At the r2SCAN+rVV10 level, the etch step (*O)3Hf(OH) + HF(g) + H2O(g) → (*O)3HfF + H2O(g) + H2O(g) (HF replacing OH, with H2O as the proton's relay; Hf in place of the reacting Si atom) on hydroxylated (101) face of α-cristobalite (SiO2) bearing 4.9 Q³ silanols per nm² (1.63 nm² cell) (remark: not checked against measurements; a lower adsorbed state, with the proton already passed, may exist) shows a total binding energy of the two coadsorbed reactants relative to the free molecules and surface (negative if bound) of -1.75 eV.